DFT results

| Crystal | Space group | System | Functional | Remark | Result |
|---|---|---|---|---|---|
| baddeleyite-type HfO2 | - | Os_Hf defect, spin state with total moment 0 μB for defect charge -2 and 1 μB for defect charge -3 | DD-r2SCAN | a lower electronic state was found; one charge is never the lowest (negative U); one vibration describes it poorly; such values missed their lab check | Huang–Rhys factor in charge state -2, starting from the geometry of charge state -3 99; ħω_eff, charge state q = -2, along the -2/-3 configuration coordinate 21 meV; ħω_eff, charge state q = -3, along the -2/-3 configuration coordinate 21 meV |
| low quartz (SiO2) | - | As_Si–V_O complex, spin state with total moment 0 μB for defect charge +1 and 1 μB for defect charge 0, metastable form of the defect at charge 0 | HISS | one vibration describes it poorly; from an extrapolated curve; such values missed their lab check | Huang–Rhys factor in charge state 0, starting from the geometry of charge state +1 210 |
| beta-Si3N4 | P6_3/m, No. 176 | Bi_Si defect, spin state with total moment 1 μB for defect charge -2 and 0 μB for defect charge -3 | DD-r2SCAN | it has rearranged away from the named sites; one vibration describes it poorly; such values missed their lab check | Huang–Rhys factor in charge state -2, starting from the geometry of charge state -3 34; ħω_eff, charge state q = -2, along the -2/-3 configuration coordinate 40 meV; Huang–Rhys factor in charge state -3, starting from the geometry of charge state -2 20; ħω_eff, charge state q = -3, along the -2/-3 configuration coordinate 42 meV; free-to-bound emission linewidth at 0 K (hole capture in charge state -3) 0.47 eV |